Computed values

Formula	Symmetry	Method	Remark	Mixing energy relative to LaSn and LaGe in the Cmcm structure [meV/atom]
ordered LaSn0.5Ge0.5	Pm, No. 6	BEEF-vdW	doubtful: it includes the strain energy of another functional's geometry	20.28